{"formula": "Nd5Ni2Sb", "sg": "No. 140", "xc": "r²SCAN", "ΔE_f [eV per atom]": -0.5}
{"formula": "Ca4Ti4O11", "sg": "P1", "xc": "r²SCAN", "magnetic moment per atom [Bohr magnetons per atom]": 0.1}
{"formula": "Co4Ga3Ge", "sg": "No. 229", "xc": "r²SCAN", "shear modulus [GPa]": 85, "Young modulus [GPa]": 221}
{"formula": "Mn3WO6", "sg": "No. 148", "case": "neutral Mn vacancy (V_Mn)", "xc": "r²SCAN+U", "vacancy-induced change in total magnetic moment [μB]": -7}